LaCu₂InGe [P4/nmm], (100) slab, 6.4 Å slab / PBEsol / electron work function 3.83 eV
Sn₃SiO₈ [Immm] / HSE06 / hole conductivity effective mass (directional harmonic mean) 1.392 m_e
Ag₆Al₅ [Cm], V_Al× (next to 4 Ag and 8 Al), supercell of 33 atoms, under aluminum-rich conditions / PBEsol / defect formation energy 0.78 eV
Pt2Cu [Cmcm], (001) surface, 9.7 Å film / r²SCAN+SOC / DOS within ~0.2 eV of E_F 0.946 states/eV per atom
α-PbO2-type titania, Ir_Ti, 1-in-8 replacement / rev-vdW-DF2 (remark: doubtful: it includes the strain energy of another functional's geometry) / substitution energy E_sub 7.90 eV
ZrSiGe [Pm] / SevenNet-l3i5 (machine-learned potential) / V/N 17.7 Å³ per atom
BaThP₂O₈ [C2/c], As_P, 1-in-8 replacement / PBEsol / calculated largest energy gap near the Fermi level 5.032 eV / calculated highest occupied to lowest unoccupied eigenvalue gap 5.032 eV
Ta₃WCu₄Al₄ [Cm], Ti_Ta (next to 7 Al, 5 Cu, 1 Ta and 3 W), 1-in-9 replacement / r2SCAN / substitution energy E_sub 0.02 eV
Cs₄Fe₂O₅ [C2/c], Mg_Fe, 1-in-8 replacement / r2SCAN (remark: not the ground state) / a 7.441 Å / unit cell dimension b 18.17 Å / cell parameter along the c axis 7.709 Å / ⟨d⟩ from the doped site to its 4 NNs 1.982 Å / per-atom volume change ΔV/V_0 -0.054 %
KZrSe2F [P21/m] / PBEsol / polycrystalline shear modulus in the Voigt-Reuss-Hill approximation 14.05 GPa / E_Hill 35.82 GPa / ν_VRH 0.275 / polycrystalline longitudinal sound velocity 3.315 km/s / speed of sound (shear waves, polycrystal) 1.846 km/s
Y₆As₂SbBi₃ [P1̄], La_Y (next to 3 As and 3 Bi), 1-in-18 replacement / HISS / DOS within ~0.4 eV of E_F 0.087 states/eV per atom
MgVO₂ [I4₁/amd] / PBEsol+U / largest single-site spin moment (m_max) 2.645 Bohr magnetons
orthorhombic ruthenium diboride, Ga_B, doped with 12.5% gallium / r2SCAN / DOS within ~0.4 eV of E_F 0.253 states/eV per atom
germanium diselenide (GeSe₂) [C2/m] / r²SCAN+D3(BJ) / calculated largest energy gap near the Fermi level 1.215 eV / calculated highest occupied to lowest unoccupied eigenvalue gap 1.215 eV; vs experimental value: GeSe2 (amorphous): optical gap = 2.1 eV (298 K)
WB [C2/c], In substituting for W, 1 in 14 / MACE-MPA-0 (machine-learned potential) / substitution energy E_sub 3.49 eV
PbCdBr₂I₂ [C2/m], 2D sheet, 4-layer stack / PBEsol+D3(BJ) / hole conductivity effective mass (directional harmonic mean) 0.698 m_e
Zr₄C₂NO [R3̄m], Hᵢ×, 32-atom supercell, referenced to the pure elements / r2SCAN / defect formation energy 0.59 eV
LaPt [Fm3̄m], (110) slab, 4.2 Å slab / sX-LDA / DOS within ~0.2 eV of E_F 0.790 states/eV per atom
Au₇Sb₃ [P1̄], Au_Sb× (10-fold site), supercell of 30 atoms, under gold-rich conditions / r2SCAN / defect formation energy 0.05 eV
Hf₂PdGe₂ [P4/mbm] / PET-MAD-S 1.6 (machine-learned potential) / lowest ω_opt(Γ) (< 0 if imaginary) -41.22 cm-1
Cs₂BaCd₂Te₄ [P1̄], I_Te (3-fold site), 1-in-12 replacement / r2SCAN (remark: doubtful) / substitution energy E_sub 0.64 eV
Ca5As3 [P63/mcm] / r2SCAN / a 8.507 Å / cell parameter along the c axis 6.789 Å; vs experimental value: a = 8.43, c = 6.75 Å (Mn5Si3 type, X-ray diffraction)
Zr₆C₅ [C2/m] / mBEEF (remark: doubtful: it includes the strain energy of another functional's geometry) / formation energy per atom -0.97 eV atom⁻¹
GaAlO3 [Cm], Pb substituting for Ga (site 2 of 3), 1 in 9 / rev-vdW-DF2 (remark: doubtful: it includes the strain energy of another functional's geometry) / substitution energy E_sub 3.14 eV